Calculated properties

C₁₆H₁₀CdCl₂N₁₀S₂ (P1̄) by r²SCAN+rVV10 → nearest-neighbour bond length d(C–H) 1.08 Å, nearest-neighbour bond length d(C–N) 1.18 Å, nearest-neighbour bond length d(C–S) 1.63 Å, nearest-neighbour bond length d(C–Cl) 1.74 Å, nearest-neighbour bond length d(Cd–N) 2.30 Å
Sr2CePaP4 (P2/m) by r²SCAN+rVV10 → theoretical band gap including spin-orbit coupling 0.00 eV